the third transition state in the aqueous cleavage of the Ge-N bond of GeF3-NHGe(OH)3 (a cluster model of the oxidised surface of a nitride of Ge) by H2O2 (keeping its O-O bond), 3 further explicit waters, etchant at 1 mol/L, associative path; at this point: 2 H transfers by B3LYP-D4/C-PCM -> Ge-N bond distance (bond to the leaving group) 1.891 angstrom, imaginary-mode frequency νi (magnitude) 939 cm-1